Simulation summary

| Formula | Space group | Method | Electrons per atom (filled shells, Y 4d) | Band centre from the Fermi level (filled shells, Y 4d) [eV] | Electrons per atom (filled shells, Zr 4d) | Band centre from the Fermi level (filled shells, Zr 4d) [eV] | Electrons per atom (filled shells, Ir 5d) | Band centre from the Fermi level (filled shells, Ir 5d) [eV] |
|---|---|---|---|---|---|---|---|---|
| Y$_{2}$Zr$_{5}$Ir$_{3}$ | #36 | DFT (r2SCAN) | 2.1 | -1.89 | 3.0 | -2.08 | 7.9 | -3.18 |